Calculated properties

Task: estimate the r2SCAN+rVV10 result for a surface Ge atom (bonded to 3 Ge, and to C of the adsorbate; level with the adsorbate-free surface's top heavy atom) beside the adsorbed product of the step Ge-H* + ZnEt2 → Ge-Et* + ZnHEt on Ge(100)-(2×1) with the dangling bond of every dimer atom saturated by one H (coverage = 0.78/nm2) (remark: the product may have lower forms).
Answer: min. Ge-Ge bond distance 2.45 angstrom, upper end of the Ge–Ge bond-length range 2.49 angstrom and r(Ge_surf–C_ads) 1.97 angstrom